TiTaSi2 (Pmm2) / PET-OMat-S (machine-learned potential) / enthalpy of formation: -0.38 eV per atom
MoReS2Te2 (P-6m2) / MS2 (remark: doubtful: it includes the strain energy of another functional's geometry) / enthalpy of formation: -0.33 eV per atom
W2S3Se, two-dimensional crystal / PET-OMat-S (machine-learned potential) / enthalpy of formation: -0.76 eV per atom
YGe2SbTe5 (P3m1) / rev-vdW-DF2 / enthalpy of formation: -0.46 eV per atom
Co2ZrO4 (P41) / PBE+U / enthalpy of formation: -2.37 eV per atom
TiGeSi (Fdd2) / LDA (remark: doubtful: it includes the strain energy of another functional's geometry) / enthalpy of formation: -0.56 eV per atom
Pb3ZnSSe3 (R3m) / LDA (remark: doubtful: it includes the strain energy of another functional's geometry) / enthalpy of formation: -0.35 eV per atom
Mn3Te4 (R-3m) / rev-vdW-DF2 / enthalpy of formation: -0.07 eV per atom
TaNbCN (P3m1) / WC (remark: doubtful: it includes the strain energy of another functional's geometry) / enthalpy of formation: -0.81 eV per atom
Ag9InSbBi (P3m1) / PET-OMAD-S (machine-learned potential) / enthalpy of formation: 0.02 eV per atom
SnSiO3 (Cm) / PBE+D3(BJ) / enthalpy of formation: -1.89 eV per atom
CrMn2AlN (P4/mmm) / rSCAN (remark: doubtful: it includes the strain energy of another functional's geometry) / enthalpy of formation: -0.25 eV per atom
LaYRh6Sn4 (P6/mmm) / PBE / enthalpy of formation: -0.62 eV per atom
BaSrCuO3 (Imm2) / AM05 (remark: doubtful: it includes the strain energy of another functional's geometry) / enthalpy of formation: -2.16 eV per atom
TiTaRu2 (P4/mmm) / r²SCAN / enthalpy of formation: -0.61 eV per atom
InGa3AlN5 (Imm2) / PBE / enthalpy of formation: -0.50 eV per atom
Ru2Co3AgAl6 (P-3m1) / PET-OMat-S (machine-learned potential) / enthalpy of formation: -0.49 eV per atom
VAlN (P4/nmm) / optB86b-vdW (remark: doubtful: it includes the strain energy of another functional's geometry) / enthalpy of formation: -0.74 eV per atom
BaCaW2S6 (P4/mmm) / PBE / enthalpy of formation: -1.01 eV per atom
Ni3Ag3Sn2 (Pm) / PBEsol / enthalpy of formation: 0.14 eV per atom
Nb2CrB2 (P4/mbm) / PBE / enthalpy of formation: -0.63 eV per atom
Fe2Co4InAl (R-3m) / PBE / enthalpy of formation: -0.14 eV per atom
CdSn2ZnO4 (Pmm2) / MACE-MPA-0 (machine-learned potential) (remark: doubtful: it relaxed to a cell whose proportions differ from the given one's by over 8%) / enthalpy of formation: -1.23 eV per atom
CaNiO2 (R-3m) / PBEsol (remark: doubtful: it includes the strain energy of another functional's geometry) / enthalpy of formation: -1.82 eV per atom
Ta2O5 (Pbam) / PBE / enthalpy of formation: -2.80 eV per atom [expt.: Ta2O5 (phase not stated): formation enthalpy = -2100 kJ/mol (298 K)]
In2AlBi3 (P3m1) / PBEsol / enthalpy of formation: 0.08 eV per atom
orthorhombic barium indium oxide / r²SCAN / enthalpy of formation: -2.32 eV per atom
AsSbSeTe2, two-dimensional crystal / PET-OMAD-S (machine-learned potential) / enthalpy of formation: -0.10 eV per atom
NiAg2Al5 (Pmm2) / PBE (remark: doubtful: it includes the strain energy of another functional's geometry) / enthalpy of formation: -0.09 eV per atom
MnFe2Ni9 (P-3m1) / PET-OMat-S (machine-learned potential) / enthalpy of formation: -0.10 eV per atom
Cd2SbBr (P3m1) / SevenNet-0 (machine-learned potential) / enthalpy of formation: -0.38 eV per atom
CdSnW2O8 (P2) / PBE / enthalpy of formation: -1.85 eV per atom